Simulation summary

| Formula | Functional | Remark | Result |
|---|---|---|---|
| vapor-phase HF addition to OsO4 producing OsO3(OH)F | CCSD(T)//ωB97X-D3(BJ) | not checked against measurements; its basis overbinds saddles with such heavy atoms, so the barrier is probably too low | singlet TS enthalpy relative to isolated reactants (T = 298 K) 91.3 kJ/mol |
| gas-phase ligand exchange via proton transfer Rh(CH2CHCH2)(CO)2 + CH3C(O)OH → Rh(CH3C(O)O)(CO)2 + CH3CHCH2 | PBE0-D3(BJ)//ωB97X-D3(BJ) | the same calculation in ωB97M-V missed its lab check on activation energies; part of the path wasn't followed, so the barrier may be higher | singlet TS enthalpy relative to isolated reactants (T = 298 K) 54.1 kJ/mol |
| gas-phase reaction CH2CCHCHCHCCH → CHCCHCCHCCH + H2 | CCSD(T)//PBE0-D3(BJ) | the same calculation in ωB97M-V missed its lab check on main-group barriers | one-step enthalpy of activation, 298 K 359.0 kJ/mol |
| the gas-phase protolysis MoCp2Cl2 + HCl → MoCpCl3 + CpH | PBE0-D3(BJ)//ωB97X-D3(BJ) | the same calculation in ωB97M-V missed its lab check on activation energies; spin-contaminated; part of the path wasn't followed, so the barrier may be higher | singlet TS enthalpy relative to isolated reactants (T = 298 K) 113.7 kJ/mol |